DFT results

Crystal; Symmetry; Case; Method; Mean distance to the closest neighbouring atom [Å]; Film thickness t from the outermost nuclear positions [Å]; Minimum interatomic distance [Å]
(001) SrMgO2 surface; Pnma; 5.4 Å thin film; PBEsol; 2.020; 4.202; 1.875